First-principles data

formula  space group  system  theory  remark  result  expt.
LiLa2SbO6  P21/c  -  DFT-HSE06  without LO-TO splitting  highest optical phonon frequency at Γ 671 cm⁻¹  -
α-quartz GeO₂  -  -  the Bethe-Salpeter equation (on r2SCAN's bands, from G0W0's gap)  -  computed first bright exciton energy (based on the G0W0 gap) 6.05 eV  -
TbZnSn intermetallic  P6₃/mmc  -  r2SCAN, for the best-conducting or the mean polarisation  above a zero of ε1 at 0.47 eV that is too damped to count  lowest plasmon excitation energy (polarization-averaged or polarized along the best-conducting direction) 13.78 eV  -
chalcopyrite ZnSiAs₂  -  temperature: 300  Boltzmann equation in PBEsol  -  isotropic average of κph at T = 300 K from the Peierls-Boltzmann equation at the PBEsol level 19.24 W/mK; lattice thermal conductivity along the least conductive direction at 300 K (BTE, PBEsol) 17.37 W/mK; ratio of κph in the most conductive direction to that in the least conductive (300 K, Boltzmann equation, PBEsol) 1.16; PBEsol-BTE average phonon linewidth normalized by frequency at 300 K 0.52 %; relative contribution of phonon coherences to the lattice thermal conductivity at 300 K (BTE, PBEsol) 0.82 %  thermal conductivity 14 W/(m K) (298 K)
As2 Cu1 Ga3 Se2  P-4m2  (001) surface plane  r2SCAN+rVV10  -  specific surface energy 0.5 J/m^2  -
Cd1 Ga1 Sb1 Te1  Pmn2₁  temperature: 300  Boltzmann equation in the hybrid HSE06  -  average lattice thermal conductivity at 300 K (HSE06) 6.25 W/mK; κL along the lowest-κ direction at 300 K (HSE06, BTE) 5.22 W/mK; lattice thermal conductivity anisotropy ratio κ_max/κ_min at 300 K (BTE, HSE06) 1.40; average phonon linewidth-to-frequency ratio at 300 K from the Boltzmann transport equation with HSE06 1.03 %; relative coherence contribution to the lattice thermal conductivity at 300 K (BTE, HSE06) 0.87 %  -
Cr1 Mg1 O7 P2  C2  -  DFT-HSE06  -  computed min. direct gap 4.23 eV; calculated density 3.41 g/cm³; energy relative to the most stable decomposition products 15 meV per atom  -
AgCu2PS4  I-4  -  DFT-r2SCAN  -  mean atomic volume 19 Å^3/atom  -